Calculated properties

GeSi4Sn3 (R3m), +1% equibiaxial strain in (0001) | TM | D(E) averaged from about 0.2 eV below to about 0.2 eV above EF: 0.168 states/eV per atom
Ag3GaIn2Pd3Pt3 (Cmm2) | HSEsol | D(E) averaged from about 0.4 eV below to about 0.4 eV above EF: 0.234 states/eV per atom